Calculated properties

With LDA, we obtain for an atomically thin sheet of MoSTe (Cm) (1 layer) (remark: doubtful) a conduction-band effective mass of 0.85 m_e.
Calculations on an atomically thin sheet of In6Se5S (Cm) (1 layer) with PBE+D3 yield a conduction-band effective mass of 0.19 m_e.
With PBEsol, we obtain for Mg4CdHgZn2S8 (Cm) a conduction-band effective mass of 0.17 m_e.
Calculations on HfGe2SiO8 (Pm) with PBE yield a conduction-band effective mass of 0.31 m_e.